{"formula": "a-HfO2 (6.7 F/nm²)", "case": "surface Hf atom (bonded to 5 O and F, and to N of the adsorbate; 3.3 Å below the adsorbate-free surface's top heavy atom) beside intact adsorbed Hf(NMe2)4, at a coverage of 0.84/nm²", "xc": "r2SCAN+rVV10", "remark": "one small patch, and a learned potential made the glass; the surface is metastable, as it has a lower form", "shortest Hf-O bond distance [Å]": 2.01, "d_max(Hf–O) [Å]": 2.46, "d_Hf-F [Å]": 2.13, "distance from surface Hf to the bonded N atom of the adsorbate [Å]": 2.47}